Calculated properties

When the tetragonal La1 Se1 Sn1(100) surface (space group P4/nmm) (8.4 Å thin film) is calculated with BEEF-vdW, the DOS near E_F (about ±0.2 eV) is 0.455 states/eV per atom.
We ran HSE on Hf4SbAs2P (space group P-6m2) and found that its DOS near E_F (about ±0.2 eV) is 0.195 states/eV per atom.
We ran r²SCAN+D3(BJ) on VSnPtS6 (space group Cm) and found that its DOS near E_F (about ±0.2 eV) is 0.220 states/eV per atom, its spin polarisation near the Fermi level is 67.48 % and its largest local magnetic moment (spin contribution) is 1.255 Bohr magnetons.
We ran HSE on tetragonal Mg1 Ta1 Ti1 (space group P4/nmm) and found that its DOS near E_F (about ±0.2 eV) is 0.590 states/eV per atom.
When the (110) surface of Fe4CoPt2Ni (space group P4mm) (3.8 Å film) is calculated with HSE, the DOS near E_F (about ±0.2 eV) is 0.257 states/eV per atom, the spin polarisation near the Fermi level is -1.56 % and the largest local magnetic moment (spin contribution) is 3.604 Bohr magnetons.
When Ir2Ni (space group I4/mmm) is calculated with GGA-PBEsol, the DOS near E_F (about ±0.2 eV) is 1.276 states/eV per atom and the Fermi-surface average of v_F is 4.028 10⁵ m/s.
When YNi2SiP (space group I4mm) is calculated with HSE, the DOS near E_F (about ±0.2 eV) is 0.279 states/eV per atom.
When tetragonal Au1 Mo1 V2 (space group P4/mmm) is calculated with HSE, the DOS near E_F (about ±0.2 eV) is 0.813 states/eV per atom and the Fermi-surface average of v_F is 3.455 10⁵ m/s.
We ran HSE03 on the tetragonal Cr1 Hf2 N4 Ti1(100) surface (space group I-4m2) (6.6 Å thin film) and found that its DOS near E_F (about ±0.2 eV) is 0.168 states/eV per atom and its largest local magnetic moment (spin contribution) is 3.236 Bohr magnetons.
When rhombohedral Al5 Co2 Ni1 Ru2 (space group R-3m) is calculated with HSE, the DOS near E_F (about ±0.2 eV) is 0.149 states/eV per atom.
When the tetragonal Co2 Si2 Y1(100) surface (space group I4/mmm) (7.7 Å thin film) is calculated with HISS, the DOS near E_F (about ±0.2 eV) is 0.412 states/eV per atom.
We ran HSE on the (311) surface of L12 TaIr3 (space group Pm-3m) (7.0 Å film) and found that its DOS near E_F (about ±0.2 eV) is 0.620 states/eV per atom.